Calculated properties

Within HSE06 (relaxed in HSE06), a single Cl-for-O substitution in amorphous-phase In2O3 (at an O site originally bonded to In at 2.05 Å, In at 2.11 Å, In at 2.20 Å, In at 2.23 Å, Fermi level at the conduction band minimum, against ½Cl2 and ½O2) (remark: a learned potential made the glass; not checked against measurements; one site in one model; the ion has left its site, so it's more like an interstitial near a neutral vacancy) is found to have a formation energy (charge -1) of 3.94 eV.